Calculated properties

We ran HSE06+D3 on ScTaS4 in P2/m (+0.8% biaxial strain in the (100) plane) and found that its lattice parameter along the a axis is 5.896 angstrom, its unit cell dimension b is 3.559 angstrom, its lattice parameter c is 6.248 angstrom, its density ρ is 4.485 g/cm³, its mean nearest-neighbour distance is 2.454 angstrom and its shortest bond length from Ta to its first coordination sphere is 2.414 angstrom.

We ran r²SCAN on Ni<sub>7</sub>Ta in I4/mmm, No. 139 (lattice parameters set to TaPd<sub>7</sub> values) and found that its net spin moment is 0.34 μ_B/atom.

When TaW6Ru in P4/mmm is calculated with GGA-PBEsol, the volume is 15.6 Å^3/atom.

We ran GGA-PBEsol on BaSc2FeO6 in R-3 and found that its electronic DOS in a window of about ±0.2 eV centered on the Fermi energy is 0.542 states/eV per atom, its degree of spin polarisation around E<sub>F</sub> is -100 % and its maximum site-projected spin moment is 1.697 μB.

We ran HSE on Al<sub>4</sub>InPSb<sub>4</sub> in I-4, No. 82 (P = 1.5 GPa) and found that its volume change is -2.377 %.

When CdPb<sub>3</sub>SSe<sub>3</sub> in P4mm, No. 99 (+0.5% biaxial strain parallel to (001)) is calculated with GGA-PBEsol, the calculated bandgap energy is 0.00 eV.

When In<sub>2</sub>Mg<sub>3</sub>O<sub>6</sub> in R3m, No. 160 is calculated with GGA-PBEsol, the C<sub>33</sub> is 184.1 GPa, the C<sub>44</sub> is 50.03 GPa, the Poisson's ratio from the Hill-averaged bulk and shear moduli is 0.337, the isotropic aggregate V<sub>P</sub> is 6.383 km s⁻¹, the shear sound speed (polycrystalline) is 3.163 km s⁻¹ and the Debye temperature from elastic constants is 452.1 K.

We ran OFR2 on Ga<sub>2</sub>B<sub>4</sub>N<sub>5</sub>As in P3m1, No. 156 (lattice parameters set to Ga<sub>2</sub>B<sub>4</sub>N<sub>5</sub>P values) and found that its calculated bandgap energy is 0.00 eV.

When Hf<sub>2</sub>Ge in I4/mcm, No. 140 ([001] axis strained uniaxially by +0.5%) is calculated with r²SCAN (remark: doubtful), the electronic DOS in a window of about ±0.2 eV centered on the Fermi energy is 0.363 states/eV per atom.

When AgLuOSe in P4/nmm, No. 129 is calculated with HSE, the calculated bandgap energy is 1.97 eV.

When Pd<sub>5</sub>Hf<sub>3</sub> in P4/mmm, No. 123 is calculated with r²SCAN, the volume is 17.1 Å^3/atom.

We ran rev-vdW-DF2 on a sheet of SnTiTeS<sub>3</sub> (remark: doubtful) and found that its work function is 5.80 eV.

When InMnI3 in C2/m is calculated with TM, the maximum site-projected spin moment is 4.336 μB.

We ran GGA-PBEsol on BaSrSb in I4/mmm, No. 139 and found that its volume is 37.9 Å^3/atom.

We ran PET-OMat-S (machine-learned potential) on Zn<sub>4</sub>Cd<sub>2</sub>S<sub>5</sub>Te in P3, No. 143 (-4.5% biaxial strain in (0001), no Poisson relaxation) and found that its ΔE vs. the undeformed cell is 44.78 meV/atom and its mean in-plane stress σ<sub>∥</sub> (positive = tensile) is -7.449 GPa.

When AuNaTe<sub>2</sub> in C2/m, No. 12 (-1% biaxial strain parallel to (001)) is calculated with GGA-PBEsol, the electronic DOS in a window of about ±0.2 eV centered on the Fermi energy is 0.181 states/eV per atom, the average electron speed at the Fermi level is 8.542 10⁵ m/s, the ΔE vs. the undeformed cell is 1.144 meV/atom and the mean in-plane stress σ<sub>∥</sub> (positive = tensile) is -0.556 GPa.